HfZr3Bi2Sb2 (P3m1) by r2SCAN+rVV10 (remark: metallic, and in good metals electrons carry most of the heat) -> K/G 2.10, longitudinal wave velocity 4.17 km/s, transverse wave speed cT 2.25 km/s, vm 2.52 km/s, Debye temp. 255 K, κ_min 0.56 W/(m K)
Cu10ZrLa (Pmmm) by r2SCAN -> ⟨V_Bader⟩(La) 20.8 Å^3, ⟨V_Bader⟩(Zr) 15.3 Å^3, ⟨V_Bader⟩(Cu) 13.9 Å^3
TiTlRbO3 (Cmcm) by r2SCAN shifted to the HSE06 gap -> static refractive index n(0) 1.99, high-frequency dielectric constant 3.95, refractive index at 589 nm 2.05, optical anisotropy Δn in the long-wavelength limit 0.036, birefringence value (Δn) at λ = 589 nm 0.036, νd 22
Bi3Sn3Zr10 (P-62m) by r2SCAN -> real part of the dielectric constant at a wavelength of 633 nm 2.7, absorptive part ε2 of the complex permittivity for 633 nm light 19
Y4ScIn3 (R-3m) by r2SCAN -> Vzz(Sc) -1.69 ×10²¹ V/m², Sc quadrupolar asymmetry parameter ηQ 0.72, magnitude of the Sc quadrupole coupling constant 8.98 MHz, highest pure quadrupole resonance frequency of scandium 1.82 MHz
Pt2IrFe5 (I4/mmm) by r2SCAN -> enthalpy of formation -0.2 eV per atom
YKC8O8 (P4/mcc) by r2SCAN -> minimum C–O interatomic distance 1.25 Å, minimum Y–O interatomic distance 2.37 Å, minimum K–O interatomic distance 2.86 Å
TlCrF3 (P4/mbm) by HSE06 -> computed lowest direct bandgap 2.55 eV, computed band gap with SOC 2.25 eV
AlZn4La2Si3 (P-4m2) by r2SCAN -> computed bandgap energy 0.0 eV
Hf4C2Bi (R-3m) by r2SCAN -> 6p-projected electron count per Bi site in the occupied bands 3.4, band center ε_6p − EF of occupied Bi states -3.93 eV
NaTlS2O7 (P-1) by r2SCAN -> energy separation between the two highest valence bands 0.01 eV
Pm6CoBr10 (P-1) by r2SCAN+rVV10 -> total magnetic moment μ_tot excluding 4f electrons 0.00 μB per formula unit